Within PBEsol on HSE06 geometries, the Tc interstitial (Tc_i) in Si (charge -1, spin 1, about Td symmetry, nucleus: Si with 4 Si at 2.35 to 2.36 Å, 5.93 Å from the atom with the most spin, mean of 12 alike) (remark: sensitive to the k-mesh) is found to have an atomic spin population (Voronoi partitioning) of 0.012 electrons.

The complex formed by an O vacancy and a substitutional In impurity at the Hf site (V_O–In_Hf) in monoclinic HfO2 (charge +2, spin 1/2, on the O site with 3 Hf at a mean 2.08 Å, about C1 symmetry, nucleus: In with 6 O at 2.09 to 2.22 Å, part of the defect, 2.2 Å from the atom with the most spin) was studied in r2SCAN on HSE06 geometries, where its atomic spin population (Voronoi partitioning) equals -0.005 electrons.